Calculated properties

Task: estimate the PBEsol+U result for InPb$_2$SbO$_6$ (space group P4/mmm).
Answer: electron effective mass m* 0.31 m_e

Task: estimate the DFT (PBE) result for the zinc cadmium scandium selenide ZnCdSc$_4$Se$_8$ (space group C2).
Answer: electron effective mass m* 1.32 m_e

Q: What does PBE+D3(BJ) give for Ba4Zn2AsPBi2 (space group Cm) (-1.5% biaxial strain in the (001) plane)?
A: The electron effective mass m* is 0.47 m_e.

Task: estimate the DFT (LDA) result for ordered In$_{0.25}$Ga$_{0.75}$P (space group R3m) (ε = +2.4% along [1$\bar{1}$00], all other strain components zero).
Answer: electron effective mass m* 0.10 m_e

Task: estimate the GLLB-SC result for InGa3Se4 (space group Cm) (+1.6% biaxial strain in the (100) plane).
Answer: electron effective mass m* 0.12 m_e

Q: What does DFT (r2SCAN) give for the potassium copper oxide KCuO (space group I4/mmm) (in the unit cell of RbCuO)?
A: The electron effective mass m* is 0.65 m_e.

Task: estimate the DFT (PBEsol) result for the yttrium scandium indium nitride YSc$_3$InN$_5$ (space group Cm).
Answer: electron effective mass m* 0.37 m_e

Task: estimate the DFT (PBE) result for potassium metasilicate (space group C2/c).
Answer: electron effective mass m* 0.54 m_e

Task: estimate the DFT (PBEsol) result for an ultrathin sheet of hafnium triselenide (in the unit cell of HfTe$_3$).
Answer: electron effective mass m* 0.41 m_e

Q: What does DFT (PBE) give for ordered SnS$_{1.75}$Se$_{0.25}$ (space group R3m) (ε = +1.5% along [1$\bar{1}$00], all other strain components zero)?
A: The electron effective mass m* is 0.42 m_e.

Q: What does r2SCAN+D3(BJ) give for ordered Mg$_{0.5}$Zn$_{0.5}$Cl$_2$ (space group P$\bar{4}$m2) (ε = +2% along [110], all other strain components zero)?
A: The electron effective mass m* is 0.46 m_e.

Task: estimate the DFT (PBEsol) result for palmierite-type strontium orthovanadate.
Answer: electron effective mass m* 1.99 m_e